First-principles data

Crystal	Symmetry	System	Functional	Result	lab value
Hf2As	I4/mmm	-	PET-OMAD-S (machine-learned potential)	single-crystal elastic constant C44 29.28 GPa; highest Γ-point phonon frequency of the simulation cell 222.4 cm^-1; ν_VRH 0.351; longitudinal acoustic velocity (polycrystalline average) 3.809 km s⁻¹; polycrystalline shear wave velocity 1.826 km s⁻¹; Debye temperature from elastic constants 230.3 K	-
zinc-blende BP	F-43m	-	DD-PBE0	photon energy at which the absorption coefficient reaches 10 μm⁻¹ 4.189 eV; reflectivity at 589 nm 25.12 %; real refractive index (589 nm) 3.010; extinction coefficient at 589 nm 0.000; real refractive index (193 nm) 5.541; extinction coefficient at 193 nm 2.014	refractive index 3.25 (at 589 nm)
ScCoC2	Amm2	-	r2SCAN	heat of formation -0.43 eV atom⁻¹	-
Cd2ZnHgS4	Pc	2/2 superlattice	PBEsol	heat of formation -0.54 eV atom⁻¹	-
HfBi2	P4/nmm	-	PET-MAD-S 1.6 (machine-learned potential)	average volume per atom 27.1 A^3/atom	-
MnCoFe2Al8	P4/mmm	1/1 superlattice	PET-OMat-S (machine-learned potential)	heat of formation -0.35 eV atom⁻¹	-
K4ZnCdPbSn	Cm	-	PBEsol	heat of formation -0.16 eV atom⁻¹	-
Nb3Tl	Pm-3n	-	SG4	density of states N(E) averaged over approximately EF ± 0.4 eV 1.308 states/eV per atom	-